{"compound": "amorphous InGaZnO4", "system": "Zn atom (neighbours O at 1.97, 1.99, 2.06 and 2.19 Å; H at 1.68 Å; nearest metal Zn at 2.75 Å; 1.68 Å from the defect) at interstitial H (charge -1; as H on metal; nearest metals Zn at 1.7 Å, Zn at 1.8 Å, In at 2.2 Å, Zn at 2.5 Å and In at 3.2 Å)", "method": "HSE06 on r2SCAN geometries", "remark": "such values missed their lab check; a learned potential made the glass; usually not the lowest form at this charge", "⁶⁷Zn NMR quadrupolar coupling parameter C_Q [MHz]": 22.7, "quadrupolar asymmetry parameter ηQ": 0.28}